Simulation summary

NbAu2 [P6/mmm], substitutional yttrium impurity at the niobium site (YNb), on 1 of 9 sublattice sites; HSE; density of states within about 0.4 eV of the Fermi level: 0.256 states/eV per atom
Hf2SnGeO8 [Pmmm], substitutional nitrogen impurity at the oxygen site (NO) (next to 1 Hf and 2 Sn), on 1 of 24 sublattice sites; BLYP; net spin moment of the cell: 1 μB; largest spin moment on one atom: 0.559 μB
(1 1 0) W2MoGe2Si4 surface [I4mm], 9.1 Å thick film; rMS-RPBEl; work function: 4.14 eV
Se2S [P2_1], substitutional antimony impurity at the selenium site (SbSe) (site 2 of 2), on 1 of 24 sublattice sites; mBEEF; net spin moment of the cell: 0.997 μB; largest spin moment on one atom: 0.323 μB
Hf5FeSb2 [C2/c]; LDA; density of states within about 0.4 eV of the Fermi level: 1.001 states/eV per atom
(11-20) O3-type NaTiS2 surface, 6.9 Å thick film; GGA-PBEsol; surface energy: 0.66 J/m2
Ba4AuGa [P4/mmm], substitutional lanthanum impurity at the barium site (LaBa) (next to 5 Ba and 4 Ga), on 1 of 16 sublattice sites; SOGGA11; density of states within about 0.4 eV of the Fermi level: 0.960 states/eV per atom
KC2N5H4O6 [P1], freestanding sheet, 2-layer; r2SCAN+D3(BJ); cleavage energy: 0.56 J/m2
In7N2PAs4 [Imm2]; r2SCAN+D3(BJ); energy of formation: -0.16 eV/atom
orthorhombic AgAlO2, substitutional zinc impurity at the aluminum site (ZnAl), on 1 of 8 sublattice sites; r²SCAN; substitution energy: 6.03 eV
In2Al3P5 [Cm], substitutional gallium impurity at the aluminum site (GaAl) (site 2 of 3), on 1 of 9 sublattice sites; HSE; calculated widest gap near the Fermi level: 2.236 eV; calculated gap between filled and empty levels: 2.236 eV
TiPtAuCu [I-4m2], neutral antisite copper on the titanium sublattice (CuTi), supercell size: 32 atoms; vdW-DF; density of states within about 0.4 eV of the Fermi level: 0.626 states/eV per atom
Ge2SbSe3 [P21/m]; HSE; density of states within about 0.4 eV of the Fermi level: 0.179 states/eV per atom
TiMn2S6, neutral manganese vacancy (VMn) in a sheet, 27-atom supercell, elemental reference states; r²SCAN; defect formation energy: 4.61 eV
(1 1 0) YSc2InN4 surface [Imma], 11.5 Å thick film; r²SCAN; ionization energy: 3.88 eV
Hf3PtS8 [C2/m], substitutional arsenic impurity at the sulfur site (AsS) (site 3 of 4), on 1 of 24 sublattice sites; B3LYP; calculated gap between filled and empty levels: 1.133 eV; net spin moment of the cell: 1 μB; largest spin moment on one atom: 0.399 μB
W6PtAl [Pm-3]; LDA; density of states within about 0.4 eV of the Fermi level: 0.507 states/eV per atom
Nb2WTiO8 [Cmmm]; PBEsol+DMFT; largest lasting moment of a d shell in the paramagnet: 0.145 μB; largest instantaneous moment of a d shell: 1.418 μB; mass enhancement of the quasiparticles: 1.081
V3AsN [Cmcm]; r²SCAN; energy of formation: -0.86 eV/atom
Co2PtCu5 [Cmmm], Mn substituting for Co (next to 2 Co and 10 Cu), 1 in 8; r²SCAN; lattice constant a: 5.147 Å; lattice constant b: 7.330 Å; lattice constant c: 5.146 Å; mean distance from the doped site to its 12 nearest neighbours: 2.593 Å; change in volume per atom: 0.648 %
BaLaAl2Ge2 [P-3m1], substitutional nickel impurity at the aluminum site (NiAl), on 1 of 8 sublattice sites; r²SCAN (remark: doubtful); substitution energy: -0.32 eV
K4Ag2SbBi [Amm2], neutral antimony vacancy (VSb), supercell size: 32 atoms; HSE12; largest spin moment on one atom: 0.045 μB
Pt3Bi2Se2 [I213], Br substituting for Se, 1 in 8; GGA-PBEsol; substitution energy: 0.57 eV
CaYPd6 [P-6m2], neutral Pd vacancy (site 2 of 2), 24-atom cell; HSE; density of states within about 0.4 eV of the Fermi level: 0.276 states/eV per atom
Ta2RuCoSi2 [R-3m]; PET-OMat-S (machine-learned potential); energy of formation: -0.21 eV/atom
Mg2Ga [P31c], substitutional indium impurity at the gallium site (InGa) (site 1 of 2), on 1 of 18 sublattice sites; PET-OMat-S (machine-learned potential) (remark: doubtful); substitution energy: 0.29 eV
MgZn5S3Se3 [Cm]; r²SCAN; lattice constant a: 14.59 Å; lattice constant b: 3.940 Å; lattice constant c: 9.385 Å
TaSi2C3 [Cm]; LDA; density of states within about 0.4 eV of the Fermi level: 0.278 states/eV per atom
Ag5Pb2O6 [P-31m], neutral oxygen self-interstitial (O_i), supercell size: 39 atoms; r²SCAN; largest shift of a host atom: 0.401 Å
Cs2PdSb2 [C2/c], substitutional gold impurity at the palladium site (AuPd), on 1 of 6 sublattice sites; LDA (remark: doubtful); net spin moment of the cell: 0.001 μB; largest spin moment on one atom: 0.000 μB
Ba3Zn4Ge2 [C2/m]; HSEsol+SOC; density of states within about 0.4 eV of the Fermi level: 0.463 states/eV per atom
MnGa2O4 [I-4], neutral Ga vacancy (site 1 of 2), 35-atom cell, from the pure elements; mBEEF (remark: doubtful: it includes the strain energy of another functional's geometry); defect formation energy: 5.71 eV